First-principles data

| formula | symmetry | method | shortest distance from Pb to another atom [Å] |
|---|---|---|---|
| CsKMgPb | P21/m | r2SCAN | 2.826 |